First-principles data

According to HSE06 on r²SCAN geometries, an In atom (bonded to 6 O; 3.57 Å from the defect) at an O vacancy holding one H (charge +1; as H on metal; the missing O was bonded to 3 In and 1 Ga; nearest metals Ga at 1.9 Å, In at 2.2 Å, In at 2.4 Å, In at 2.6 Å and Zn at 3.3 Å) in reduced-density amorphous InGaZnO4 (ρ = 5.53 g cm⁻³) (remark: such values missed their lab check, which had only other elements; a learned potential made the glass; includes a lasting rearrangement of the glass) has a quadrupole coupling C_Q of ¹¹⁵In of -121 MHz.